Calculated properties

With r²SCAN+rVV10, we obtain for AgCuCdGeSe4 in I-4 a formation energy per atom of -0.38 eV/atom.
With the study of doping limits (r²SCAN, against HSE06's band edges), we obtain for MgBeSi2P4 in I-4, No. 82 an E_CBM − E_pin for n-type doping of -0.21 eV, a p-type doping limit above the VBM of 0.81 eV and a min(n-type doping limit below CBM, p-type doping limit above VBM) of -0.21 eV.
With r²SCAN, we obtain for Hf5NiAl3 in P63/mcm a mean atomic volume of 18.8 Å³ per atom.
Calculations on a (100)-oriented Rb2Cd5As4 surface in Cmcm, No. 63 (slab: large) with BEEF-vdW, on RPBE's structures (remark: relaxed again to a volume 9% larger than its try's) yield an O adsorption energy (BEEF-vdW) of 0.64 eV.
Calculations on a (110)-oriented Tl3GeTe3 surface in P-1, No. 2 with r²SCAN+rVV10 yield an IP of 4.62 eV.
Calculations on CdI2-type tin diselenide with r²SCAN+rVV10 yield a formation energy per atom of -0.44 eV/atom. When it is measured, the formation enthalpy is -124.7 kJ/mol, or -0.4308 eV/atom (298 K).
Calculations on Cu3Au-type ScPt3 with r²SCAN yield a modulus of elasticity in shear of 97 GPa and a Young's modulus of 254 GPa.
With HSE, we obtain for Tl2BeCl4 in Pnma, No. 62 a calculated electronic band gap of 5.01 eV.